We ran DFT-r2SCAN on monoclinic Cs2Hf4Zr2C3O6 (P2_1/c, No. 14) and found that its formation energy is -2.3 eV/atom.
We ran DFT-HSE06 on orthorhombic BaGeSi5N8 (Pmn2_1, No. 31) and found that its formation energy is -1.1 eV/atom.